{"compound": "GeO2 on Ge(001)", "system": "Ge dangling bond (backed by three Ge) (charge -1; 1.1 Å into the Ge from the interface; nearest its centre are Ge at 0.0 Å, Ge at 2.5 Å and Ge at 2.6 Å) in a stack", "method": "PBEsol on HSE06 geometries", "remark": "atoms' shifts narrowly missed their lab check; one small model of the interface", "defect-induced chemical shift of the germanium 2p binding energy (initial state, one atom, higher-valued of 2 environments at 4.2 Å from the defect centre) [eV]": -0.14, "initial-state contribution to the defect-induced O 1s binding-energy shift of an atom 4.2 Å from the defect's center [eV]": -0.18}
{"compound": "Si-Si oxidation in the SiH(SiH3)(OH)-SiH3 silicon cluster model by H2SO5(aq)", "system": "3 more explicit waters, c(etchant) = 1 mol/L, etchant preassembled, oxidation in multiple steps", "method": "r2SCAN-D4/SMD//B3LYP-D4", "remark": "this method missed its lab check", "Gibbs free energy of the reactant complex relative to the separated reactants at 25 °C [kJ/mol]": 15.0, "G_rel of the Si–O bond-forming, H-transfer transition state TS1 (25 °C, zero at separated reactants) [kJ/mol]": 58.2, "ΔG_IM relative to the sum of the isolated reactants (adduct intermediate, T = 25 °C) [kJ/mol]": 39.4, "Gibbs energy of the second transition state relative to the separated reactants (2 Si-O bonds form, Si-Si breaks, O-O breaks and H transfer, 25 °C) [kJ/mol]": 47.4, "Gibbs free energy change from the separated reactants to the product complex at 25 °C [kJ/mol]": -502.0}
{"compound": "β-Ga2O3", "space_group": "C2/m", "system": "N on O's site next to a vacancy of Ga, on the Ga site with 4 O neighbours at a mean 1.84 Å and the O site with 3 Ga neighbours at a mean 1.87 Å, net spin 0 μB at charge -2 and 1 μB at charge -3", "method": "HISS", "remark": "one charge is never the lowest (negative U); a lower electronic state was found; the pair isn't bound at some charges; from an extrapolated curve; such values missed their lab check", "lattice relaxation energy in charge state -3, starting from the relaxed structure of charge state -2 [eV]": 4.94}
{"compound": "SiH(CH3)3* dissociation into Si(CH3)3* + H* on the Ru(0001) surface at an acac coverage of 2.5 nm⁻²", "system": "1.59 nm² cell, acac: acetylacetonate", "method": "harmonic transition-state theory on RPBE//rev-vdW-DF2", "remark": "the barrier may be far too high, as the top wasn't joined to the reactant; any barrier to entering the layer is left out; no saddle, as the path falls straight to the products; may be too fast, as any rise to the separated fragments isn't counted", "log10 of the reactive sticking coefficient at 300 °C, neglecting site blocking by the layer": -15.9}
{"compound": "amorphous In-Ga-Zn oxide (In:Ga:Zn = 2:1:3)", "system": "O atom (bonded to 1 In, 1 Ga and 1 Zn; 3.30 Å from the defect) at an O vacancy (charge +2; the missing O was bonded to 1 Ga and 3 Zn; nearest metals Zn at 2.3 Å, Zn at 2.4 Å, Zn at 2.6 Å, Ga at 3.0 Å and Zn at 3.4 Å)", "method": "HSE06 on r2SCAN geometries", "remark": "such values missed their lab check; a learned potential made the glass", "nuclear quadrupole coupling constant C_Q of ¹⁷O [MHz]": 5.95}
{"compound": "A-type La2O3", "system": "Fe(La) defect, charge 0, spin 5/2, about C3v symmetry, nucleus: Fe with 4 O at 1.90 to 1.93 Å, part of the defect and with the most spin", "method": "HSE", "remark": "transition-metal guests' couplings missed their lab check; the orbital term is left out, and may be large", "⁵⁷Fe isotropic HFC constant [MHz]": -16.1, "⁵⁷Fe dipolar hyperfine parameter A_dip (A∥ = A_iso + 2A_dip) [MHz]": -0.02}
{"compound": "hydroxylated monoclinic HfO2(-111), with 2.3 terminal OH and 2.3 bridging OH per nm²", "system": "band of the antisymmetric C-H stretch of CH3 bonded to C (2 modes per cell) at the reacting site after the step O-H* + Si(nPr)Cl3 → O-Si(nPr)Cl2* + HCl, 1.3 nm² cell", "method": "rev-vdW-DF2", "remark": "the product may have lower forms", "mean bond length ⟨r⟩ of the stretching bonds [Å]": 1.102}
{"compound": "amorphous mixed oxide of indium, gallium and zinc in the atomic proportions 2:3:1", "system": "In atom (bonded to 6 O at 2.09 to 2.36 Å), quenched, defect-free, sample ID 3", "method": "LAK on r2SCAN geometries", "remark": "such values missed their lab check, which had only other elements; a learned potential made the glass", "¹¹⁵In C_Q [MHz]": -88}
{"compound": "AlSb", "space_group": "F-43m, cubic", "system": "knocked-on aluminum atom, one 15.7 eV recoil event along [1 1 0.17] in a 144-atom cell at 0 K, 4-fold coordinated by Sb, launched 28° from the vector to a bonded neighbour, initial line of flight passing 0.5 Å from the Al atom 4.3 Å ahead", "method": "r²SCAN", "remark": "not checked against measurements", "maximum potential energy along the trajectory relative to the perfect crystal [eV]": 13.29}
{"compound": "a 5-atom Fe cluster on α-cristobalite SiO2(101) with 4.9 F per nm²", "system": "lowest heaped or upright form", "method": "r2SCAN+rVV10", "d_min(Fe-Fe) in the cluster [Å]": 2.27, "nearest-neighbour distance to surface O [Å]": 2.04, "cluster net charge from Bader analysis [e]": 0.95, "net Hirshfeld spin moment of the cluster [μ_B]": 15.9, "adhesion energy relative to the free cluster frozen in its supported geometry (positive = bound) [eV]": 1.01}
{"compound": "monoclinic ZrO2", "space_group": "P21/c", "system": "Au on Zr's site, net spin 1 μB at charge -2 and 0 μB at charge -3, in a metastable form at charge -2", "method": "r2SCAN + one-dimensional multiphonon theory with HSE06 coupling", "remark": "it has rearranged away from the named sites; one vibration describes it poorly; the host also self-traps holes; other routes probably dominate; near or past the s-wave limit, so it only shows fast capture; depends on where the coupling is taken; such values missed their lab check badly, and real capture can be far faster", "direct nonradiative multiphonon hole capture cross section at room temperature, initial charge state -3 [cm²]": 7e-14}
{"compound": "rearranged form of amorphous Si3N4 with NH2 and NH", "system": "one impact of a neutral 25 eV O atom, incident along the normal, on a line that passes 1.12 Å from N 4.2 Å below the top and 0.41 Å from Si 5.2 Å below the top, slab at 0 K, depths below the host's highest atom, negative above it", "method": "r2SCAN molecular dynamics", "remark": "one trajectory, not a mean; a learned potential made the glass", "distance from the projectile to the nearest atom at 245.6 fs [Å]": 1.43}
{"compound": "IrO2", "space_group": "P42/mnm, tetragonal", "system": "Ga(O) defect", "method": "RPBE on r2SCAN geometries", "remark": "not checked against measurements", "defect formation energy of dissolved Ga, chemical potentials set by bulk Ga and O2 [eV]": 3.77}
{"compound": "SiGe (F-43m) with Se on 3.12% of the Si sites (7.3×10²⁰ cm⁻³)", "system": "ordered alloy, periodic array of neutral dopants, at the undoped r2SCAN lattice, site symmetry -43m, no spin-orbit coupling", "method": "r²SCAN", "remark": "not checked against measurements; a negative gap means that bands overlap; its carriers are neither clearly free nor bound", "calculated eigenvalue gap between occupied and empty bands of the doped system on the k-mesh used [eV]": -0.081}
{"compound": "luzonite Ga0.75Al0.25As", "system": "F(i) defect, ordered phase of the alloy", "method": "r²SCAN", "Q_Bader(F), q = +1 [e]": -0.86, "Q_Bader(F), q = -1 [e]": -0.93}
{"compound": "H2O(a) → OH(a) + H(a) on the Mo(321) surface with a preadsorbed fluorine density of 10.8 atoms/nm²", "system": "A = 1.11 nm²", "method": "rev-vdW-DF2", "remark": "the barrier may be too high, as the path starts above the reactants' lowest state; the layer rearranges into a higher form than its reference, and a lower one may exist", "TS O···H distance (bond cleavage) [Å]": 1.22, "imaginary frequency of the transition state (magnitude, rigid slab) [cm-1]": 1270, "q_Bader(ads) at the TS [e]": -0.31, "zero-point energy contribution to the forward activation barrier [eV]": -0.18}
{"compound": "amorphous In-Ga-Zn oxide (In:Ga:Zn = 3:2:1)", "system": "O atom (neighbours In at 2.09 Å (which has 4 O), In at 2.10 Å (5 O), In at 2.14 Å (6 O); 2.94 Å from the defect) at an O vacancy with one H 3.3 Å away (charge 0; as H on metal; the missing O was bonded to 1 Ga and 3 Zn; the metals nearest to the vacant site are Ga at 1.7 Å, In at 1.9 Å, Zn at 2.2 Å, Ga at 3.3 Å and In at 3.8 Å)", "method": "HSE06 on r2SCAN geometries", "remark": "not checked against measurements; a learned potential made the glass; this form is never the stable one in HSE06", "one-third of the trace of the ¹⁷O hyperfine tensor [MHz]": -67.6, "principal ¹⁷O HFCC (smallest in magnitude) [MHz]": -55.4, "intermediate-magnitude ¹⁷O A-tensor principal component [MHz]": -55.8, "principal ¹⁷O HFCC (largest in magnitude) [MHz]": -91.6}
{"compound": "short-circuited Mo(110)/HfO2(001)/Mo(110) capacitor with a polar Pca2_1 film", "system": "8 cation planes thick, bcc Mo strained to fit the film, abrupt single-domain model, polarization counted from cubic fluorite, with 1/2 N added for each outermost cation at its top interface, polarized toward the top interface", "method": "PBEsol with a finer k-mesh on r2SCAN+rVV10 geometries", "remark": "not checked against measurements; includes any change in the interface's reconstruction", "energy change on adding nitrogen to the stoichiometric interface from N2 at 0 K, no correction applied [eV per N added]": -2.16}
{"compound": "Ti72Al18N10 as a non-crystalline solid", "system": "melt-quenched, frozen ions", "method": "PBEsol + Kubo-Greenwood", "remark": "the same calculation in r2SCAN missed its lab check on glasses; one sample is partly crystalline; a learned potential made the glass", "ρ_0 [μΩ-cm]": 184}
{"compound": "Al3Nb", "space_group": "I4/mmm, tetragonal", "system": "aluminum diffusion via vacancies, self-diffusion, μ limits set by elemental reference phases or by vacancy formation energy reaching zero, no competing compounds included", "method": "PBEsol on r2SCAN geometries", "remark": "the same calculation in r2SCAN missed its lab check; diffusion in real samples may be far faster", "diffusion activation energy at the equilibrium vacancy concentration under Nb-rich conditions [eV]": 2.60, "diffusion activation energy at the equilibrium vacancy concentration under Al-rich conditions [eV]": 3.16}
{"compound": "Al8SbAs7", "space_group": "F-43m", "system": "interstitial Cr, an ordered alloy", "method": "r²SCAN", "Q_Bader(Cr), q = +2 [e]": 0.83, "Q_Bader(Cr), q = +1 [e]": 0.67}
{"compound": "4H-SiC", "space_group": "P63mc, hexagonal", "system": "V(Si)–S(C) center, 4H polytype, charge 0, spin 1, on the hexagonal site of C and the hexagonal site of Si, about Cs symmetry, nucleus: C with 3 Si at 1.83 Å, with the most spin, mean of 2 alike", "method": "PBEsol on HSE06 geometries", "¹³C isotropic hyperfine parameter a_iso [MHz]": 41.4, "dipolar ¹³C hyperfine coupling constant T (A∥ = a_iso + 2T) [MHz]": 21.1, "integrated spin magnetization in the atom's Voronoi volume [electrons]": 0.489}
{"compound": "cubic Y2O3", "system": "H(i)–N(O) center, charge -1, spin 1/2, about C1 symmetry, nucleus: Y with 5 O at 2.24 to 2.39 Å, 1 N at 2.43 Å and 1 H at 2.53 Å, with the most spin", "method": "r2SCAN on HSE06 geometries", "remark": "this charge is never the stable one", "integrated spin magnetization in the atom's Voronoi volume [electrons]": 0.155}
{"compound": "amorphous InZnO_x (In/Zn = 5/1)", "system": "O atom (neighbours In at 2.06 Å (which has 5 O), In at 2.09 Å (4 O), In at 2.10 Å (5 O); 2.63 Å from the defect) at interstitial H (charge -1; as H on metal; nearest metals Zn at 1.8 Å, In at 2.0 Å, In at 3.3 Å, In at 3.3 Å and In at 3.4 Å)", "method": "LAK on r2SCAN geometries", "remark": "such values missed their lab check; a learned potential made the glass; usually not the lowest form at this charge", "nuclear quadrupole coupling constant C_Q of ¹⁷O [MHz]": 4.19, "EFG asymmetry parameter η": 0.15}